[rev-vdW-DF2//r2SCAN+rVV10] α-cristobalite SiO2 cut along the (101) plane and hydroxylated to 4.9 Q³ Si–OH groups per nm², etch step (*O)3SiF + Cl2(g) → (*O)2SiClF + *OCl (Cl2 breaking the Si-O back bond), 1.63 nm² slab model (remark: r2SCAN+rVV10 missed its lab check on barriers; a lower path may exist): activation energy Ea with respect to the adsorbed reactant state = 3.24 eV, saddle-point energy relative to the separated-reactant asymptote = 2.88 eV, Ea,rev = 0.95 eV, overall activation barrier ΔE‡ (largest uphill difference between any state and a subsequent one) = 3.24 eV
[r2SCAN+rVV10] hydroxyl-terminated hexagonal La2O3(0001) with a surface OH density of 10.0 nm⁻², reaction OH* + phenol → OPh* + H2O (surface group's replacement), lateral cell area of 1.20 nm² (remark: not checked against measurements; a barrierless path may exist; a higher saddle may lie on the way; the product isn't quite the equation's; the saddle covers only a later part of the step): reaction barrier starting from an intermediate, E_act = 0.03 eV, ΔETS with reactants at infinite separation as reference = -1.21 eV, energetic span δE, max(Ej − Ei) with state j after state i, desorption included = 0.71 eV
[r2SCAN+rVV10] Ge(111):H (1 H per top Ge), etch step H(g) → H (on the site's neighbour Ge), with the surface's Ge-Ge parted (the first reaction of H• near the Ge-Ge back bond of (*Ge)3GeH), 1.25 nm² slab model (remark: this method missed its lab check on barriers; another bond may react more easily; no saddle was found; semilocal DFT tends to lower or remove radicals' barriers): barrier height above the first point on the reaction path = 0.00 eV
[RPBE//r2SCAN+rVV10] hydroxylated α-Al2O3(0001) with 15.3 bridging OH per nm², reaction O-H* + Ta(NtBu)(NMe2)3 → O-Ta(NtBu)(NMe2)2* + HNMe2 (first ligand exchange), lateral cell size 1.37 nm² (remark: r2SCAN+rVV10 missed its lab check on barriers; a lower path may exist): reaction barrier with respect to the adsorbed initial state = 0.78 eV, saddle-point energy relative to the reactant asymptote = 1.98 eV, transition-state energy relative to the adsorbed products = 0.08 eV
[r2SCAN+rVV10] (0001)-oriented beta-Si3N4 with surface concentrations of 6.0 NH2/nm2 and 6.0 NH/nm2, reaction N-SiH2(NHtBu)* + H → N-SiH(NHtBu)* + H2 (hydrogen abstraction by a radical; following N-H* + SiH2(NHtBu)2 → N-SiH2(NHtBu)* + tBuNH2; the grafted Si is bonded to one NH of the surface), lateral cell size 1.50 nm² (remark: not checked against measurements): reaction barrier with respect to the adsorbed initial state = 0.05 eV, saddle-point energy relative to the reactant asymptote = -0.11 eV, transition-state energy relative to the adsorbed products = 0.58 eV, overall barrier height including desorption, max(Ej − Ei) over all states i and later states j = 0.05 eV
[r2SCAN+rVV10] Si(001)-(2×1) with all other surface sites capped by H, reaction P(SiH3)3(g) → P(SiH3)2* + SiH3* (dissociative adsorption) at neighbouring atoms of two dimers in one row (bare Si and bare Si), lateral cell area of 2.36 nm² (remark: this method missed its lab check on barriers; a lower path may exist): energy barrier measured from the adsorbed state = 0.09 eV, ΔETS with reactants at infinite separation as reference = -1.32 eV, Ea,rev = 1.47 eV
[PBE0-D3(BJ) on r2SCAN+rVV10 geometries] vitreous Hf2Si2O5N2, reaction Hf-O + HCl → Hf-Cl + H-O of one molecule with one Hf-O bond, for the bond with the lowest-lying transition state identified (remark: barely checked against measurements; a learned potential made the glass; probably about 0.2 eV too low, to judge by coupled cluster on molecules; the search is unsure in glasses with a metal; the molecule may have easier ways to react; the attacked bond doesn't fully break): activation energy Ea from the lowest-energy pre-reaction state at the bond = 0.08 eV